{"formula": "AlCoHgRh", "sg": "F-43m", "case": "in the RhCoZnAl lattice", "xc": "MACE-MPA-0 (machine-learned potential)", "longitudinal acoustic velocity (polycrystalline average) [km s⁻¹]": 5.866, "isotropic aggregate VS [km s⁻¹]": 2.128, "ΘD (elastic) [K]": 307.1}
{"formula": "Mo15Se19Sn2", "sg": "R-3c", "xc": "GGA-PBEsol", "theoretical band gap Eg [eV]": 0.00}
{"formula": "Te2BiAsCl2", "sg": "Cm", "xc": "HSE06+D3(BJ)", "theoretical band gap Eg [eV]": 1.38}
{"formula": "C6H4F8N2O6", "sg": "P-1", "case": "under uniaxial strain of -1% in the [100] direction", "xc": "LDA", "theoretical minimum vertical band gap [eV]": 4.301}